When MoTa₂S₅Se (space group Cm) (strained +4.5% in shear between [100] and [010]) is calculated with r²SCAN+D3(BJ)-ATM+SOC, the density of states within about 0.2 eV of the Fermi level is 0.582 states/eV per atom.